DFT results

Compound & Space group & Case & Method & Remark & Result \\
\hline
SrMg3Ag2 & P6/mmm & neutral N interstitial, 36-atom cell, from the pure elements & MS-B86bl & doubtful: it includes the strain energy of another functional's geometry & defect formation enthalpy ΔH$_f$ -0.30 eV \\
CaLaAuZn & F-43m & (110) surface, 5.2 Å film & GGA-PBEsol & - & workfunction 2.90 eV \\
WMoIrAg & - & (001)-oriented film, about 10 Å thick, orientation given in the ordered crystal's axes, with niobium in place of the outermost molybdenum & GGA-PBEsol & - & average distance from each atom to its closest neighbor 2.725 angstrom; z$_{max}$ − z$_{min}$ of the atomic positions 7.989 angstrom; minimum distance d$_{min}$ from a substitution site to any atom in the rest of the slab 2.713 angstrom \\
YCu$_6$O$_8$ & Fm-3m, #225 & nitrogen incorporated on the oxygen sublattice, 1 out of 32 & r²SCAN & - & DOS near E$_F$ (about ±0.4 eV) 0.434 states/eV per atom \\
V$_3$GaO$_8$ & P1, #1 & selenium incorporated on the oxygen sublattice (site 6 of 8), 1 out of 24 & r²SCAN & - & a-axis length 3.691 angstrom; lattice constant b 6.275 angstrom; unit-cell parameter c 6.751 angstrom; avg. dopant–NN distance (3 neighbors) 2.398 angstrom; volumetric strain based on volume per atom 6.032 % \\
WPt2Ni & I4/mmm & - & MACE-MPA-0 (machine-learned potential) & - & volume per atom 14.4 Å^3/atom \\
2H-WSe$_2$ & - & iron incorporated on the tungsten sublattice, 1 out of 8 & GGA-PBEsol & - & total magnetization of the cell 2 μB; highest spin magnetic moment among all atomic sites 2.122 μB \\
Sc$_2$RuCo & Fm-3m, #225 & - & r²SCAN & - & volume per atom 15.6 Å^3/atom \\
MgPtNiAl & F-43m, #216 & (110) slab, 8.5 Å thick film & r²SCAN & - & DOS near E$_F$ (about ±0.2 eV) 0.381 states/eV per atom \\
NbW$_3$Se$_5$Te$_3$ & P3m1, #156 & neutral interstitial tungsten, supercell of 36 atoms & r²SCAN & - & DOS near E$_F$ (about ±0.4 eV) 0.161 states/eV per atom \\
HfPt$_2$S$_3$Se$_3$ & - & nitrogen incorporated on the sulfur sublattice (site 2 of 3) in a sheet, 1 out of 9 & r²SCAN & - & ΔE$_{sub}$ 3.26 eV \\
RuNi$_6$Zn & P4/mmm, #123 & - & WC & - & DOS near E$_F$ (about ±0.4 eV) 1.393 states/eV per atom \\